DFT results

Q: What does r2SCAN on HSE06 geometries give for $\mathrm{Mn_{Hf}}$ in monoclinic hafnia (space group No. 14) (charge -2, spin 5/2, about C1 symmetry, nucleus: O with 2 Hf at 1.98 to 2.05 Å and 1 Mn at 2.11 Å, 2.11 Å from the atom with the most spin) (remark: in a test radical the isotropic part was over 25% off the all-electron value)?
A: The ¹⁷O A$_{iso}$ is -8.91 MHz and the anisotropic part b of the ¹⁷O hyperfine interaction (A∥ = a$_{iso}$ + 2b) is -1.06 MHz.

Q: What does HSE06 give for the $\mathrm{H_{i}}$-$\mathrm{B_{Si}}$ complex in low quartz (silica) (charge -1, spin 1/2, about C1 symmetry, nucleus: O with 1 B at 1.47 Å and 1 Si at 1.58 Å, 2.21 Å from the atom with the most spin) (remark: this charge is never the stable one)?
A: The ¹⁷O A$_{iso}$ is -20.2 MHz, the anisotropic part b of the ¹⁷O hyperfine interaction (A∥ = a$_{iso}$ + 2b) is -7.12 MHz, the ¹⁷O quadrupole coupling constant is -6.19 MHz, the EFG asymmetry parameter η is 0.12, the spin density integrated over the atom's Voronoi cell is 0.037 electrons and the integrated s spin density inside the atomic PAW sphere is 0.003 electrons.

Q: What does r2SCAN on HSE06 geometries give for the $\mathrm{H_{i}}$-$\mathrm{Mg_{Al}}$ complex in corundum (aluminum oxide) (charge +2, spin 1, about C1 symmetry, nucleus: O with 4 Al at 1.88 to 2.03 Å, 4.47 Å from the atom with the most spin) (remark: in a test radical the isotropic part was over 25% off the all-electron value)?
A: The ¹⁷O A$_{iso}$ is -15.1 MHz and the anisotropic part b of the ¹⁷O hyperfine interaction (A∥ = a$_{iso}$ + 2b) is -15.0 MHz.

Q: What does r2SCAN on HSE06 geometries give for $\mathrm{Cu_{Ga}}$ in beta-gallium(III) oxide (space group No. 12) (charge -1, spin 1/2, on the Ga site with 6 O at a mean 2.00 Å, about C1 symmetry, nucleus: O with 2 Ga at 1.80 to 1.88 Å and 1 Cu at 2.08 Å, 2.08 Å from the atom with the most spin) (remark: in a test radical the isotropic part was over 25% off the all-electron value)?
A: The ¹⁷O A$_{iso}$ is -11.1 MHz and the anisotropic part b of the ¹⁷O hyperfine interaction (A∥ = a$_{iso}$ + 2b) is -5.29 MHz.

Q: What does PBEsol on HSE06 geometries give for $\mathrm{Al_{Hf}}$ in ordered Hf$_{0.5}$Zr$_{0.5}$O$_2$ (space group No. 7) (polar orthorhombic phase, Hf and Zr in alternate (001) planes, charge 0, spin 1/2, about C1 symmetry, nucleus: O with 1 Hf at 2.02 Å and 2 Zr at 2.02 to 2.12 Å, 2.81 Å from the atom with the most spin) (remark: a lower, rearranged state exists)?
A: The ¹⁷O A$_{iso}$ is -1.50 MHz, the anisotropic part b of the ¹⁷O hyperfine interaction (A∥ = a$_{iso}$ + 2b) is -3.21 MHz, the ¹⁷O quadrupole coupling constant is -0.96 MHz and the spin density integrated over the atom's Voronoi cell is 0.019 electrons.

Q: What does PBEsol on HSE06 geometries give for $\mathrm{v_{Mg}}$ in magnesium oxide (space group No. 225) (charge +1, spin 3/2, about C2v symmetry, nucleus: O with 5 Mg at 2.05 to 2.09 Å, 3.03 Å from the atom with the most spin, mean of 2 alike) (remark: HSE06, which gave the structure, may spread the hole too far)?
A: The ¹⁷O A$_{iso}$ is -2.77 MHz, the anisotropic part b of the ¹⁷O hyperfine interaction (A∥ = a$_{iso}$ + 2b) is -6.00 MHz, the ¹⁷O quadrupole coupling constant is -1.44 MHz and the spin density integrated over the atom's Voronoi cell is 0.187 electrons.

Task: estimate the DD-PBE0 on HSE06 geometries result for $\mathrm{Zn_{In}}$ in IGZO (space group No. 10) (Ga and Zn ordered in rows, charge 0, spin 1/2, on the In site with 6 O at a mean 2.19 Å, about C2h symmetry, nucleus: O with 2 Ga at 1.90 Å and 1 Zn at 2.00 Å, 3.01 Å from the atom with the most spin, mean of 4 alike).
Answer: ¹⁷O A$_{iso}$ -1.06 MHz, anisotropic part b of the ¹⁷O hyperfine interaction (A∥ = a$_{iso}$ + 2b) -2.29 MHz, ¹⁷O quadrupole coupling constant 5.18 MHz and spin density integrated over the atom's Voronoi cell 0.012 electrons

Q: What does r2SCAN on HSE06 geometries give for $\mathrm{Zr_{i}}$ in monoclinic zirconium dioxide (charge -1, spin 1/2, about C1 symmetry, nucleus: O with 5 Zr at 2.12 to 2.34 Å, 4.71 Å from the atom with the most spin) (remark: in a test radical the isotropic part was over 25% off the all-electron value)?
A: The ¹⁷O A$_{iso}$ is -16.1 MHz and the anisotropic part b of the ¹⁷O hyperfine interaction (A∥ = a$_{iso}$ + 2b) is -1.26 MHz.